DFT results

[HSE06 hybrid DFT] a-SrSiAlOx (Sr:Si:Al = 50:26:24) (remark: a learned potential made the glass): calculated gap with tail states = 5.09 eV
[r2SCAN meta-GGA] amorphous Si6Se94 (remark: a learned potential made the glass): static dielectric constant = 7.95